First-principles data

a-InGaZnO<sub>4</sub> obtained at a quenching rate of 270 K ps⁻¹, O atom (bonded to 1 In and 2 Ga; 2.78 Å from the defect) at an O vacancy (charge +2; the missing O was bonded to 1 Ga and 2 Zn; nearest metals Zn at 2.2 Å, Zn at 2.4 Å, Ga at 2.5 Å, Ga at 2.7 Å and Ga at 2.7 Å) by LAK on r²SCAN geometries (remark: such values missed their lab check; a learned potential made the glass; includes a lasting rearrangement of the glass) => ¹⁷O quadrupole coupling C_Q (eQV_zz/h) -2.47 MHz